First-principles data

Within r2SCAN+rVV10, t-phase HfO2 (P42/nmc) with 6.25% In (cation-site basis) and 1.56% compensating O vacancies (O-site basis) (coherent with the (111) plane of the polar phase at +2% biaxial strain, in its own most stable orientation, one SQS supercell (Hf30In2O63)) (remark: the tetragonal cell is distorted, and is tetragonal only on average) is found to have an average Born effective charge of In of 3.52 e, an average Born effective charge of Hf of 5.17 e and an average Born effective charge of O of -2.57 e. Within r2SCAN+rVV10, In-substituted polar orthorhombic HfO2 with In on 6.25% of cation sites and 1.56% of the O sites vacant to compensate it (0 GPa, Hf30In2O63 quasirandom supercell, single configuration) is found to have an average Born effective charge of In of 3.61 e, an average Born effective charge of Hf of 5.17 e and an average Born effective charge of O of -2.58 e. Within r2SCAN+rVV10, the tetragonal polymorph of Hf0.5Zr0.5O2 (P42/nmc) with 6.25% of its cation sites taken by In and 6.25% by Ta (0 GPa, Hf14Zr14In2Ta2O64 quasirandom supercell, single configuration) is found to have an average Born effective charge of In of 3.61 e, an average Born effective charge of Hf of 5.31 e, an average Born effective charge of Zr of 5.39 e, an average Born effective charge of Ta of 6.27 e and an average Born effective charge of O of -2.65 e. Within r2SCAN+rVV10, polar orthorhombic (Pca21) ZrO2 with In on 6.25% of the cation sites and compensating vacancies on 1.56% of the O sites ((001) film at +2% biaxial strain, one quasi-random Zr30In2O63 cell) is found to have an average Born effective charge of In of 3.65 e, an average Born effective charge of Zr of 5.33 e and an average Born effective charge of O of -2.66 e.